Calculated properties

RPBE on r2SCAN geometries gives dissolved Ag in TiSi2 in Cmcm (rich limits set by the pure elements or spontaneous vacancies, ignoring other compounds) (remark: the same calculation in r2SCAN missed its lab check; this route is in doubt) a Ti-rich equilibrium activation enthalpy of diffusion via V_Ti, with its most stable site as the zero of energy of 10.14 eV and an activation energy for Ti-vacancy-mediated diffusion at equilibrium under Si-rich conditions, referenced to the most stable site of 6.69 eV. PBEsol on r2SCAN geometries predicts that Mg in solid solution in RuTi in Pm-3m (rich limits set by the pure elements or spontaneous vacancies, ignoring other compounds) (remark: the same calculation in r2SCAN missed its lab check; may not be converged with the cell's size; this route is in doubt) has an activation energy for Ti-vacancy-mediated diffusion at equilibrium under Ru-rich conditions, referenced to the most stable site of 5.15 eV and a Ti-rich equilibrium activation enthalpy of diffusion via V_Ti, with its most stable site as the zero of energy of 6.99 eV.